Calculated properties

At the SevenNet-0 (machine-learned potential) level, ordered BaCaCdAs0.5P0.5Bi in Cm, no. 8 shows a Voigt–Reuss–Hill shear modulus of 7.17 GPa, a Hill-averaged Young's modulus of 19.76 GPa, a highest zone-center phonon frequency of the computed cell of 189.4 cm^-1, an enthalpy of mixing ΔH_mix from the Cmc21 end members BaCaCdAsBi and BaCaCdPBi of 1.455 meV per atom, an isotropic Poisson ratio (VRH) of 0.378 and a polycrystalline P-wave velocity of 2.524 km/s.
According to SG4, an As substitutional on P (site 1 of 4) in HgGa4P4Se in Cm, no. 8 (1 in 12) has a ΔE_sub of 0.15 eV.
At the DFT-HSE06 level, a (10-10) slab of Ti6N2O in P-31m, no. 162 (17.8 Å film) shows a workfunction of 2.96 eV.
At the DFT-r2SCAN level, a (10-10) film of VNi3 (about 8 Å thick, with Pd for the outermost Ni) shows a workfunction of 4.98 eV.
According to DFT-PBEsol, a P substitutional on As (site 4 of 6) in BaAs2 in Pc, no. 7 (1 in 24) has a ΔE_sub of -0.01 eV.
At the DFT-r2SCAN level, a (010) slab of Ga2AlB2P5 in Cm, no. 8 (5.3 Å film) shows an ionization energy of 5.58 eV.
According to DFT-HSE06, Na substituting for V in tetragonal LaVO4 in I41/amd (1 in 6) has an average of the 4 shortest interatomic distances from the doping site of 2.261 Å and a per-atom volume change ΔV/V0 of 2.576 %.
According to DFT-PBEsol, a (10-10) film of Au5Al (about 13 Å thick ({11-20} on the underlying hexagonal axes), with Ag for the outermost Au) has a workfunction of 4.41 eV.
According to PBEsol+D3, a (001) slab of CsHg2GaTe4 in I222, no. 23 (9.4 Å film) has a calculated electronic band gap of 1.61 eV.
At the DFT-r2SCAN level, In6Ga6PN9As2 in Pm, no. 6 (close pair) shows an E(pair) − E(isolated defects) of -0.121 eV.
According to DFT-r2SCAN, a neutral C interstitial in V6PtAl in Pm-3, no. 200 (32-atom cell) has a maximum host-atom displacement Δr_max of 0.385 Å.
According to PET-MAD-S 1.6 (machine-learned potential), a neutral Te-on-S antisite (site 2 of 5) in ordered ZnS0.625Te0.375 in Cm, no. 8 (32-atom cell, from the pure elements) has a formation energy E_f of 1.10 eV.
At the DFT-PBEsol level, a (100) slab of Rb2NiBr5 in I4mm, no. 107 (11.1 Å film) shows a maximum site-projected spin moment of 0.663 Bohr magnetons.
According to DFT-PBEsol, a (100) slab of SrScSb in P4/nmm, no. 129 (4.5 Å film) has an ionization energy of 2.94 eV.
According to DFT (LDA), a Ta substitutional on Bi in La2BiO2 in I4/mmm, no. 139 (1 in 5) (remark: doubtful: it includes the strain energy of another functional's geometry) has a ΔE_sub of 5.68 eV.
According to vdW-DF-C09, a (010) slab of YBiO4 in C2/c, no. 15 (11.0 Å film) has a conduction band minimum below the vacuum level of 5.81 eV.
According to DFT-r2SCAN, a Ca substitutional on Yb (9-fold site) in Yb5Ag3 in Fmmm, no. 69 (1 in 20) (remark: doubtful: it includes the strain energy of another functional's geometry) has a ΔE_sub of 0.23 eV.
At the DFT-PBEsol level, a neutral Xe interstitial in MnCr2GeSe6 in R3 (30-atom cell, from the pure elements) shows a formation energy E_f of 4.19 eV.
According to DFT-PBEsol, the (001) surface of CoNi2 in Immm (7.3 Å film) has a mean nearest-neighbour distance of 2.372 Å, a vertical distance between the film's topmost and bottommost nuclei of 5.938 Å and a closest atom–atom distance of 2.355 Å.
According to PET-OMAD-S (machine-learned potential), Ba6SeS4 in C2/m, no. 12 has a vt (polycrystal) of 2.088 km/s and an elastic Debye temperature θD of 211.0 K.
At the DFT-PBEsol level, Sr2CeAu6Ge6 in Fmmm, no. 69 shows an electronic DOS in a window of about ±0.4 eV centered on the Fermi energy of 1.133 states/eV per atom and an enthalpy of mixing ΔH_mix from the I4/mmm end members CeAu2Ge2 and SrAu2Ge2 of 5.111 meV per atom.
According to DFT-PBEsol, ordered Mo0.5W0.5IrRh3Ni3 in I-42m, no. 121 has a calculated electronic band gap of 0.00 eV.
At the BLYP level, the (11-20) surface of Nb2AuC in R3m (6.2 Å film) shows a workfunction of 2.82 eV.
At the HSE06@PBE level, the (010) surface of LiC2HO2 in P-1 (9.4 Å film) shows a conduction band minimum below the vacuum level of 2.79 eV.